Simulation summary

Crystal  Symmetry  Case  Functional  Remark  Surface energy γ [J m-2]
BaPtAl2 (11-20) surface  R3m  4.4 Å slab  HSE06  doubtful: it includes the strain energy of another functional's geometry  0.91